At the DFT-r2SCAN level, Zr₃HfO₈ (I-42m) shows a net spin moment of 0.00 Bohr magnetons per atom. At the r2SCAN+rVV10 level, CrTe₃ (R-3) shows a net spin moment of 0.00 Bohr magnetons per atom. At the r2SCAN+rVV10 level, Ho2LuAlS6 (R3) (remark: 4f moments left out) shows a net spin moment of 0.00 Bohr magnetons per atom. According to DFT-PBEsol, Tl₅AsS₄ (Cm) has a net spin moment of 0.00 Bohr magnetons per atom. At the DFT-r2SCAN level, Th₂FeSe₅ (C2/c) shows a net spin moment of 0.00 Bohr magnetons per atom. At the DFT-r2SCAN level, Ni₂Sc₂Ge (I4/mmm) shows a net spin moment of 0.00 Bohr magnetons per atom. According to DFT-r2SCAN, Al₄CoSc₂Ge₂ (I4/mmm) has a net spin moment of 0.00 Bohr magnetons per atom. At the DFT-r2SCAN level, YCaLiF₆ (P-3) shows a net spin moment of 0.00 Bohr magnetons per atom. According to r2SCAN+rVV10, Pb₂CsI₅ (I4/mcm) has a net spin moment of 0.00 Bohr magnetons per atom. At the HSEsol level, ZnHgCs₂F₆ (Fm-3m) shows a net spin moment of 0.00 Bohr magnetons per atom. At the r2SCAN+rVV10 level, Cs2ZnCl2F2 (Pnma) shows a net spin moment of 0.00 Bohr magnetons per atom. According to r2SCAN+U, MnLiAsO₄ (Cmcm) has a net spin moment of 0.00 Bohr magnetons per atom.